Calculated properties

Q: What does DFT-PBEsol give for InAlAsSb (No. 25)?
A: The ΔE$_{f}$ is -0.18 eV atom⁻¹.

Task: estimate the DFT-PBEsol result for HfZrW2N4 (P-6m2) (2 + 2 superlattice).
Answer: V/N 10.9 Å^3/atom